| Compound | System | Method | Remark | Result |
|---|---|---|---|---|
| β-Si₃N₄(0001) slab terminated by 6.0 NH₂ and 6.0 NH per square nanometer of surface | N atom (bonded to 2 C and Al; accepting an H bond from N; one of 3 alike) of intact adsorbed Al(NMe2)3, adsorbed at an areal density of 0.67/nm² | HSE06 ΔSCF on r2SCAN+rVV10 geometries | not checked against measurements | E_b(N 1s) − E_b(1s of N bonded to 2 C and Al in gaseous Al(NMe2)3) -2.23 eV |
| α-cristobalite SiO2(101) with 4.9 NH2 per nm² | N atom (in C9H24HfN3; bonded to 2 C and Hf; one of 2 alike) of the adsorbed product of the step N-H* + Hf(NEtMe)4 → N-Hf(NEtMe)3* + HNEtMe, coverage 0.61 per nm² | r2SCAN ΔSCF on r2SCAN+rVV10 geometries | not checked against measurements; one of several forms of this termination; the surface is metastable, as it has a lower form; the product may have lower forms | N 1s BE shift with respect to N attached to 2 C and one Hf in gas-phase tetrakis(ethylmethylamino)hafnium -1.09 eV; ΔBE_initial-state(N 1s) vs. N bonded to 2 C and Hf in Hf(NEtMe)4(g) -0.62 eV; screening contribution to the N 1s binding energy shift with respect to N bound to 2 C and Hf in gaseous TEMAH -0.47 eV |
| hydroxylated m-HfO₂(001) slab with 7.6 bridge-bonded OH per nm² of surface | N atom (in C8H25HfN4; bonded to 2 C and Hf; one of 2 alike) of reacted Hf(NMe2)4 (turned into C8H25HfN4 (with H from the slab, on Hf and O)), adsorbed at an areal density of 0.95/nm² | HSE06 ΔSCF on r2SCAN+rVV10 geometries | not checked against measurements; other products may be lower | N 1s binding energy shift relative to N bonded to 2 C and one Hf in gas-phase TDMAH -0.16 eV |
| α-Ge | pair made of a fluorine interstitial and a nitrogen substitutional, at the measured lattice, charge 0, atom: N with 3 Ge at 1.94 to 1.96 Å and 1 F at 2.45 Å, part of the defect | r2SCAN ΔSCF | such values missed their lab check; one k-point can split like atoms by about 0.3 eV | N 1s core-level shift with respect to N_Ge in the -1 charge state 0.20 eV; N 1s initial-state CLS vs. N_Ge (q = -1) 0.17 eV; core-hole screening contribution to the N 1s binding-energy shift with respect to substitutional N_Ge with charge -1 0.03 eV |
| wurtzite AlN | arsenic incorporated on the aluminum sublattice, charge 0, atom: N with 3 Al at 1.90 to 1.93 Å and 1 As at 1.94 Å, 1.9 Å from the defect | HSE06 ΔSCF on r2SCAN geometries | such values missed their lab check | binding-energy shift of the N 1s photoemission peak from its position in the defect-free material 0.55 eV |
| bare Si(100), with buckled dimers (p(2×2)) | N atom (in C9H24HfN3; bonded to 2 C and Hf; one of 2 alike) of the adsorbed product of the step Hf(NEtMe)4 → Hf(NEtMe)3* + NEtMe*, coverage 0.85 per nm² | r2SCAN ΔSCF on r2SCAN+rVV10 geometries | not checked against measurements; the product may have lower forms | N 1s BE shift with respect to N attached to 2 C and one Hf in gas-phase tetrakis(ethylmethylamino)hafnium 0.68 eV; ΔBE_initial-state(N 1s) vs. N bonded to 2 C and Hf in Hf(NEtMe)4(g) 2.16 eV; screening contribution to the N 1s binding energy shift with respect to N bound to 2 C and Hf in gaseous TEMAH -1.48 eV |
| c-BN | silicon incorporated on the boron sublattice, charge +1, atom: N with 3 B at 1.57 Å and 1 Si at 1.68 Å, 1.7 Å from the defect | r2SCAN ΔSCF | such values missed their lab check | binding-energy shift of the N 1s photoemission peak from its position in the defect-free material 1.03 eV; initial-state component of the nitrogen 1s XPS chemical shift, referenced to the defect-free host 1.00 eV; final-state relaxation contribution to the N 1s BE shift from the perfect-lattice value 0.03 eV |
| adsorbate-free Ru (0001) facet | N atom (in C4H12N2Ti; bonded to 2 C and Ti) of the adsorbed product of the step Ti(NMe2)3* → Ti(NMe2)2* + NMe2* (earlier: Ti(NMe2)4 dissociates at its bond to NMe2), adsorbed at an areal density of 0.99/nm² | r2SCAN ΔSCF on r2SCAN+rVV10 geometries | not checked against measurements; the product may have lower forms; the hole is probably overscreened in this small cell | N 1s BE shift vs. N bonded to 2 C and Ti in Ti(NMe2)4(g) (adsorbate-free surface WF added) -0.05 eV; final-state (screening) part of the N 1s shift (relative to N bonded to 2 C and Ti in gaseous Ti(NMe2)4, after adding the adsorbate-free surface's work function) -1.75 eV |
| layer of SiO₂ on top of Si₃N₄ | N atom (bonded to 4 Si at 1.82 to 1.89 Å; 4.4 Å from the defect's centre; 1.7 Å into the amorphous Si3N4 from the interface) at an O vacancy (charge +2; 1.4 Å into the amorphous SiO2 from the interface) in a stack | r2SCAN ΔSCF on HSE06 geometries | atoms' shifts narrowly missed their lab check; one small model of the interface | N 1s BE shift (reference: mean peak position inside the amorphous Si₃N₄, defect absent) 2.47 eV |